Calculated properties

In₀.₄₃₇₅Ga₀.₅₆₂₅As/In₀.₁₂₅Al₀.₈₇₅P on GaAs(001) | HSE06 + spin-orbit coupling | conduction-band offset (In₀.₁₂₅Al₀.₈₇₅P minus In₀.₄₃₇₅Ga₀.₅₆₂₅As): 0.164 eV | valence-band offset (In₀.₄₃₇₅Ga₀.₅₆₂₅As minus In₀.₁₂₅Al₀.₈₇₅P): 1.00 eV | calculated bandgap of In₀.₄₃₇₅Ga₀.₅₆₂₅As: 0.784 eV | calculated bandgap of In₀.₁₂₅Al₀.₈₇₅P: 1.95 eV